First-principles data

crystal, space group, functional, remark, result
monoclinic La₂LuNiO₆, No. 14, r2SCAN, the magnetic order is undecided, largest atomic moment 0.87 μB; magnetisation 0.00 T; lead of parallel spins over the best other order -1 meV per magnetic atom
tetragonal Ca₄Eu₂Mg₃, No. 140, PBE, -, largest atomic moment 7.02 μB; magnetisation 0.55 T; size of the spin polarisation at Fermi level 27 %; lead of parallel spins over the best other order 3.9 meV per magnetic atom
KCaMnO4, Fdd2, r2SCAN, the magnetic order is undecided, largest atomic moment 1.46 μB; magnetisation 0.22 T; lead of parallel spins over the best other order 0.0 meV per magnetic atom
tetragonal AcFe₂P₂, No. 139, r2SCAN, -, largest atomic moment 2.41 μB; magnetisation 0.00 T; size of the spin polarisation at Fermi level 0.0 %; lead of parallel spins over the best other order -153 meV per magnetic atom